Computed values

Within LAK on r²SCAN geometries, an O atom (bonded to 2 In and 1 Ga; 2.65 Å from the defect) at an O vacancy (charge +2; the missing O was bonded to 2 In and 1 Ga; nearest metals In at 2.4 Å, In at 2.5 Å, Ga at 2.9 Å, Ga at 3.0 Å and Zn at 3.1 Å) in amorphous InGaZnO4 of low density (5.53 g/cm³) (remark: such values missed their lab check; a learned potential made the glass) is found to have an electric quadrupole coupling constant C_Q of the O-17 nucleus of 4.46 MHz.
Within HSE06 on r²SCAN geometries, an O atom (neighbours Ga at 1.92 Å (which has 5 O), Ga at 1.96 Å (3 O), Ga at 2.03 Å (5 O), Ga at 2.10 Å (5 O); 3.53 Å from the defect) at an O vacancy (charge 0; the missing O was bonded to 3 Ga; nearest metals Ga at 1.2 Å, Ga at 1.9 Å, Ga at 2.5 Å, Ga at 3.3 Å and Ga at 3.4 Å) in amorphous Ga2O3 (remark: such values missed their lab check; a learned potential made the glass; includes a lasting rearrangement of the glass) is found to have an electric quadrupole coupling constant C_Q of the O-17 nucleus of -3.98 MHz and a η (EFG) of 0.88.